* SnSi2O6 (C222), +1.6% biaxial strain in the (001) plane, other dimensions held: DFT (PBEsol) ΔE vs. the undeformed cell 4.494 meV/atom, mean biaxial stress (tension positive) 3.046 GPa
* monoclinic PdPtSe₃Te (#7), +1% biaxial strain in the (001) plane: optB88-vdW (remark: doubtful: it relaxed to a cell whose proportions differ from the given one's by over 8%) ΔE vs. the undeformed cell 1.364 meV/atom, mean biaxial stress (tension positive) 0.906 GPa
* tetragonal CNZr₂ (#123), +2.25% uniaxial strain along [100]: PET-MAD-S 1.6 (machine-learned potential) ΔE vs. the undeformed cell 6.500 meV/atom, stress along the uniaxial loading direction (positive for tension) 7.439 GPa
* tetragonal Ba₂O₆TiZr (#123), +1% uniaxial strain along [001], other dimensions held: DFT (PBEsol) ΔE vs. the undeformed cell 1.169 meV/atom, stress along the uniaxial loading direction (positive for tension) 3.038 GPa
* monoclinic Al₂Mg₃N₄ (#15), +2.4% uniaxial strain along [100]: PET-OMAD-S (machine-learned potential) ΔE vs. the undeformed cell 2.151 meV/atom, stress along the uniaxial loading direction (positive for tension) 2.561 GPa
* trigonal AuCuSn₂ (#164), +3% biaxial strain in the (0001) plane, other dimensions held: MACE-MPA-0 (machine-learned potential) ΔE vs. the undeformed cell 16.99 meV/atom, mean biaxial stress (tension positive) 3.869 GPa
* trigonal Al₂InN₄Sc (#156), -1.5% biaxial strain in the (11-20) plane: PET-MAD-S 1.6 (machine-learned potential) ΔE vs. the undeformed cell 5.235 meV/atom, mean biaxial stress (tension positive) -4.408 GPa
* tetragonal Al₇As₈Ga (#115), +3% biaxial strain in the (001) plane: DFT (PBEsol) ΔE vs. the undeformed cell 13.00 meV/atom, mean biaxial stress (tension positive) 2.945 GPa
* Na2LiNi3O6 (P-1), -1.5% biaxial strain in the (010) plane: PET-OMat-S (machine-learned potential) ΔE vs. the undeformed cell 2.823 meV/atom, mean biaxial stress (tension positive) -3.157 GPa
* tetragonal GeSbScSe₄ (#119), +2.4% uniaxial strain along [001], other dimensions held: DFT (r2SCAN) ΔE vs. the undeformed cell 4.989 meV/atom, stress along the uniaxial loading direction (positive for tension) 2.539 GPa
* ScCuOTe (Pmm2), +1% biaxial strain in the (001) plane: DFT (PBE) ΔE vs. the undeformed cell 2.224 meV/atom, mean biaxial stress (tension positive) 1.829 GPa
* ZrWSn2Se4S4 (C2/m), +1.5% biaxial strain in the (100) plane: revPBE ΔE vs. the undeformed cell 1.899 meV/atom, mean biaxial stress (tension positive) 0.799 GPa
* trigonal GaIn₃N₄ (#156), +5.4% shear strain between [11-20] and [0001]: SCAN ΔE vs. the undeformed cell 6.861 meV/atom, τ 2.836 GPa
* cubic Laves phase Co₂Ta, +2.4% uniaxial strain along [001]: CHGNet 0.3.0 (machine-learned potential) ΔE vs. the undeformed cell 2.350 meV/atom, stress along the uniaxial loading direction (positive for tension) 2.506 GPa
* rhombohedral AsGaInN (#160), -1% biaxial strain in the (11-20) plane: DFT-LDA (remark: doubtful) ΔE vs. the undeformed cell 1.015 meV/atom
* θ-Al₂Cu, +3% biaxial strain in the (001) plane: EAM (force field) ΔE vs. the undeformed cell 16.40 meV/atom, mean biaxial stress (tension positive) 5.677 GPa
* monoclinic Al₄As₅Ga₃P₂ (#8), -3% biaxial strain in the (010) plane, other dimensions held: GFN1-xTB (tight binding) ΔE vs. the undeformed cell 20.75 meV/atom, mean biaxial stress (tension positive) -5.331 GPa
* orthorhombic Li₂TiO₃ (lithium metatitanate) (#71), +3.38% shear strain between [001] and [100]: PET-MAD-S 1.6 (machine-learned potential) ΔE vs. the undeformed cell 0.701 meV/atom, τ 0.831 GPa
* cubic AgCs₂F₆Y (#225), +3% biaxial strain in the (110) plane: DFT (PBE) ΔE vs. the undeformed cell 4.786 meV/atom, mean biaxial stress (tension positive) 1.209 GPa
* Ti2AgCu (P4mm), +1.5% biaxial strain in the (001) plane: DFT (PBEsol) (remark: doubtful: it includes the strain energy of another functional's geometry) ΔE vs. the undeformed cell 8.660 meV/atom
* monoclinic GeNiRuSi (#4), +0.5% uniaxial strain along [010]: DFT (PBEsol) ΔE vs. the undeformed cell 0.184 meV/atom, stress along the uniaxial loading direction (positive for tension) 0.974 GPa
* monoclinic ZnSiO₃ (zinc metasilicate) (#8), +1% biaxial strain in the (001) plane: rigid-ion Morse (force field) ΔE vs. the undeformed cell 2.099 meV/atom, mean biaxial stress (tension positive) 3.317 GPa
* rhombohedral Bi₂FeO₆Sc (#146), +1% biaxial strain in the (11-20) plane: PET-OMat-S (machine-learned potential) ΔE vs. the undeformed cell 1.281 meV/atom, mean biaxial stress (tension positive) 1.524 GPa
* hexagonal IrRu₅ (#187), +1.6% uniaxial strain along [1-100]: DFT-LDA ΔE vs. the undeformed cell 5.694 meV/atom, stress along the uniaxial loading direction (positive for tension) 8.542 GPa